formula & space group & theory & remark & enthalpy of formation [eV per atom] & observed \\
\hline
RhSi & P2$_{1}$/c, monoclinic & DFT (PBEsol) & doubtful: it includes the strain energy of another functional's geometry & -0.87 & RhSi (P213): formation enthalpy = -122.17 kJ/mol \\
SrCdAs2O7 & P-1 & DFT (PBE) & doubtful: it includes the strain energy of another functional's geometry & -1.61 & - \\